DFT results

According to r2SCAN+rVV10, iPrOH adsorbed on bare wurtzite ZnO(10-10) (non-dissociative adsorption, θ = 0.75 nm⁻²) has a deformation energy of the surface of 0.25 eV, a deformation energy of the adsorbate of 0.13 eV, an interaction energy of the deformed adsorbate and surface of -2.02 eV and a nonlocal dispersion term of the adsorption energy of -0.30 eV.
At the r2SCAN+rVV10 level, an α-In₂Se₃-type monolayer of AlInTe₃ (Te-Al-Te-In-Te from the bottom) (fixed-lattice homogeneous reversal starting from fourfold metal below and sixfold above, s the path length over all atoms, polar form whose fourfold metal lies below) (remark: not checked against measurements) shows an electrostatic potential step at s = 2.99 Å (vacuum above minus below) of 0.08 V, an electrostatic potential step at s = 3.5 Å (vacuum above minus below) of 0.28 V, an electrostatic potential step at s = 3.89 Å (vacuum above minus below) of 0.42 V, an electrostatic potential step at s = 4.42 Å (vacuum above minus below) of 0.65 V, an electrostatic potential step at s = 4.65 Å (vacuum above minus below) of 0.90 V and an electrostatic potential step at s = 4.9 Å (vacuum above minus below) of 1.11 V.